DFT results

1. monoclinic HfO2 in P21/c, Nb on Hf's site next to interstitial O, charge 0, spin 1/2, about C1 symmetry, nucleus: Hf with 8 O at 2.06 to 2.34 Å, 2.11 Å from the atom with the most spin: DD-PBE0 on HSE06 geometries (remark: this charge is never the stable one; the isotropic part lacks core polarization) ¹⁷⁷Hf isotropic hyperfine parameter a$_{iso}$ -26.2 MHz, ¹⁷⁷Hf anisotropic hyperfine parameter b (A∥ = a + 2b) -0.60 MHz